Simulation summary

HSE06 on r2SCAN+rVV10 geometries gives a free-standing (010) slab of polar orthorhombic (Pca21) HfO₂ with 6 cation layers (polarization along c, NH substituted for O on both surfaces, 2 per surface per 26 Å² cell) (remark: not checked against measurements; sensitive to the arrangement of H; the k-mesh can miss a band edge) an average ionization potential of the two surfaces of 6.10 eV, an electron affinity averaged over both surfaces of 1.65 eV and a calculated bandgap energy (counting any surface states) of 4.5 eV.
one-shot HSE06 on r2SCAN+rVV10 orbitals and geometries predicts that a slab model of the tetragonal Hf₀.₅Zr₀.₅O₂ (112) surface (P42/nmc, free-standing, 4 cation layers) (clean slab, Hf and Zr on alternating planes, indexed to a 3.6 × 3.6 × 5.2 Å bulk cell) (remark: not checked against measurements; the film left that phase as it relaxed, and what it became depends on the search; the k-mesh can miss a band edge) has an average ionization potential of the two surfaces of 6.46 eV, an electron affinity averaged over both surfaces of 1.50 eV and a calculated bandgap energy (counting any surface states) of 5.0 eV.
r2SCAN+rVV10 predicts that a free-standing rutile (P42/mnm) TiO₂(001) slab with 10 cation layers (without adsorbed species) (remark: not checked against measurements; the k-mesh can miss a band edge) has an average ionization potential of the two surfaces of 6.29 eV, an electron affinity averaged over both surfaces of 3.70 eV and a calculated bandgap energy (counting any surface states) of 2.6 eV.
r2SCAN+rVV10 predicts that a free-standing (101) film of 6 cation layers cut from tetragonal (P42/nmc) ZrO2 (indexed on a 3.6 × 3.6 × 5.2 Å cell, 1×2 cell, bare) (remark: the same calculation in HSE06 missed its lab check; the k-mesh can miss a band edge) has an E_vac − E_VBM(bulk) averaged over both surfaces of 7.53 eV.
one-shot HSE06 on r2SCAN+rVV10 orbitals and geometries gives a free-standing (11-20) film of 10 cation layers cut from wurtzite (P63mc) AlN (with 4 H2O taken up on each face per 27 Å² cell) (remark: not checked against measurements; some molecules are loosely bound and turn easily; sensitive to the arrangement of H; the k-mesh can miss a band edge) an average ionization potential of the two surfaces of 7.65 eV, an electron affinity averaged over both surfaces of 1.97 eV and a calculated bandgap energy (counting any surface states) of 5.7 eV.
r2SCAN+rVV10 gives an unsupported (001) nanosheet of 6 cation layers taken from the θ polymorph of Al₂O₃ (C2/m) (indexed using lattice constants 11.8 × 2.9 × 5.6 Å, uncoated, variable-cell relaxation in plane, as-cut area basis) (remark: not checked against measurements; the film left that phase as it relaxed, and what it became depends on the search; the k-mesh can miss a band edge) an average ionization potential of the two surfaces of 7.28 eV, an electron affinity averaged over both surfaces of 3.25 eV and a calculated bandgap energy (counting any surface states) of 4.0 eV.